First-principles data

| crystal | space group | theory | result |
|---|---|---|---|
| Na2CaHgF8 | P2/m | r2SCAN shifted to the HSE06 gap | calculated onset energy in excess of the band gap Eg 0.04 eV; direct absorption onset at α = 10 μm⁻¹ 1.46 eV; linear absorption coefficient (direct transitions, 589 nm) 21 per μm; ideal solar conversion efficiency of a 0.5 micron thick PV cell without phonon-assisted absorption 28.8 % |
| La4O3Br4 | Pmm2 | r2SCAN shifted to the HSE06 gap | calculated onset energy in excess of the band gap Eg 0.43 eV; direct absorption onset at α = 10 μm⁻¹ 1.76 eV; linear absorption coefficient (direct transitions, 589 nm) 32 per μm; ideal solar conversion efficiency of a 0.5 micron thick PV cell without phonon-assisted absorption 20.1 % |
| BiNpO4(OH)2 | P-1 | r2SCAN shifted to the HSE06 gap | calculated onset energy in excess of the band gap Eg 0.58 eV; direct absorption onset at α = 10 μm⁻¹ 3.13 eV; linear absorption coefficient (direct transitions, 589 nm) 0.00 per μm; ideal solar conversion efficiency of a 0.5 micron thick PV cell without phonon-assisted absorption 4.8 % |
| MnH2S2 | C2/m | r2SCAN+rVV10 shifted to the HSE06 gap | calculated onset energy in excess of the band gap Eg 0.47 eV; direct absorption onset at α = 10 μm⁻¹ 1.71 eV; ideal solar conversion efficiency of a 0.5 micron thick PV cell without phonon-assisted absorption 19.9 % |
| MgHgSe2 | P1 | r2SCAN+rVV10 shifted to the HSE06 gap | calculated onset energy in excess of the band gap Eg 0.07 eV; direct absorption onset at α = 10 μm⁻¹ 2.68 eV; linear absorption coefficient (direct transitions, 589 nm) 4.3 per μm; ideal solar conversion efficiency of a 0.5 micron thick PV cell without phonon-assisted absorption 25.6 % |
| GaPSe3S | P1 | r2SCAN+rVV10 shifted to the HSE06 gap | calculated onset energy in excess of the band gap Eg 0.76 eV; direct absorption onset at α = 10 μm⁻¹ 3.54 eV; linear absorption coefficient (direct transitions, 589 nm) 0.00 per μm; ideal solar conversion efficiency of a 0.5 micron thick PV cell without phonon-assisted absorption 2.7 % |
| Zr2TiPt4Sb4 | I-42m | r2SCAN shifted to the HSE06 gap | calculated onset energy in excess of the band gap Eg 0.88 eV; direct absorption onset at α = 10 μm⁻¹ 2.15 eV; linear absorption coefficient (direct transitions, 589 nm) 6.9 per μm; ideal solar conversion efficiency of a 0.5 micron thick PV cell without phonon-assisted absorption 11.4 % |
| Sr3ScBi3 | C2/m | r2SCAN+rVV10 shifted to the HSE06 gap | calculated onset energy in excess of the band gap Eg 0.60 eV; direct absorption onset at α = 10 μm⁻¹ 1.96 eV; linear absorption coefficient (direct transitions, 589 nm) 17 per μm; ideal solar conversion efficiency of a 0.5 micron thick PV cell without phonon-assisted absorption 17.2 % |
| CsYTe2 | R-3m | r2SCAN shifted to the HSE06 gap + SOC | calculated onset energy in excess of the band gap Eg 0.90 eV; direct absorption onset at α = 10 μm⁻¹ 2.71 eV; linear absorption coefficient (direct transitions, 589 nm) 0.00 per μm; ideal solar conversion efficiency of a 0.5 micron thick PV cell without phonon-assisted absorption 6.9 % |
| CeZnAsN | R-3m | r2SCAN shifted to the HSE06 gap | calculated onset energy in excess of the band gap Eg 0.29 eV; direct absorption onset at α = 10 μm⁻¹ 1.42 eV; linear absorption coefficient (direct transitions, 589 nm) 48 per μm; ideal solar conversion efficiency of a 0.5 micron thick PV cell without phonon-assisted absorption 22.5 % |
| PoS | P1 | r2SCAN shifted to the HSE06 gap + SOC | calculated onset energy in excess of the band gap Eg 0.43 eV; direct absorption onset at α = 10 μm⁻¹ 1.40 eV; linear absorption coefficient (direct transitions, 589 nm) 53 per μm; ideal solar conversion efficiency of a 0.5 micron thick PV cell without phonon-assisted absorption 16.1 % |
| CaSiP2 | C2/c | r2SCAN shifted to the HSE06 gap | calculated onset energy in excess of the band gap Eg 0.64 eV; direct absorption onset at α = 10 μm⁻¹ 2.94 eV; linear absorption coefficient (direct transitions, 589 nm) 0.18 per μm; ideal solar conversion efficiency of a 0.5 micron thick PV cell without phonon-assisted absorption 12.8 % |